| Compound | Space group | Theory | Frequency of the highest polar LO mode [cm-1] |
|---|---|---|---|
| Al2Si2O7 | No. 12 | DFT (r2SCAN) | 1354 |
| BaGe2As2 | P42mc | r²SCAN and r²SCAN+rVV10 | 272 |